[rev-vdW-DF2] α-cristobalite SiO2(101) with a single-silanol density of 4.9 nm⁻², band of the Si-O stretch of O bonded to Al and Si (mixed with the Al-O stretch of O bonded to Al and Si; one mode per cell) at the reacting site after the step O-SiMe3* + AlMe3 → O-AlMe2* + SiMe4 (earlier: SiMe3(NMe2) binds at O-H and loses NMe2 as HNMe2), simulation cell of 1.6 nm² (remark: such values missed their lab check in r2SCAN+rVV10; the product may have lower forms): harmonic vibrational wavenumber ν̃ = 1052 cm^-1
[r2SCAN+rVV10] otherwise H-covered Si(111), band of the umbrella of SiH3 bonded to Si (2 modes per cell) at the reacting site after the step Si2H6(g) → SiH3* + SiH3* (at two neighbouring top atoms (bare Si and bare Si)), 1.2 nm² cell (remark: the product may have lower forms): harmonic freq. (intensity-weighted avg.) = 870 cm^-1, vibrational wavenumber in the harmonic approximation with hydrogen exchanged for deuterium = 645 cm^-1
[r2SCAN+rVV10] β-Si3N4(0001) surface terminated with 6.0 NH2 and 6.0 NH per nm², gain peak (mostly the N-H stretch of hydrogen-bonded NH bonded to two Si; the higher in wavenumber of 2 such) in the infrared difference spectrum (after less before, reacting groups only, field normal to the surface, 20 cm-1 line width) of the step N-H* + SiHCl3 → N-SiHCl2* + HCl, simulation cell of 1.5 nm² (remark: such values missed their lab check in r2SCAN+rVV10; the product may have lower forms): harmonic vibrational wavenumber ν̃ = 3312 cm^-1
[HSE06 at r2SCAN's lattice] wurtzite gallium mononitride (space group P63mc), pair made of a Si-for-Ga substitution and the F interstitial, charge 0, Cs symmetry, local vibrational mode: the 2nd highest of 10 found about its light atoms (remark: further local modes may be missing): ω_harm = 791 cm^-1
[r²SCAN] ZB indium monophosphide, pair made of a N-for-P substitution and an O-for-P substitution, charge -1, C1 but nearly Cs symmetry, local vibrational mode: the 4th highest of 5: ω_harm = 384 cm^-1, ω_harm (¹⁶O→¹⁸O at defect O) = 366 cm^-1
[r2SCAN+rVV10] hydroxyl-terminated monoclinic HfO2(-111) with 2.3 terminal and 2.3 bridged OH per nm², band of the skeletal bend at C bonded to three C and Ru (2 modes per cell) at the reacting site after the step O-H* + Ru(EtCp)(dmpd) → O-Ru(EtCp)* + Hdmpd (dmpd = 2,4-dimethylpentadienyl), simulation cell of 1.3 nm² (remark: such values missed their lab check in r2SCAN+rVV10; the product may have lower forms): harmonic freq. (intensity-weighted avg.) = 621 cm^-1, vibrational wavenumber in the harmonic approximation with hydrogen exchanged for deuterium = 553 cm^-1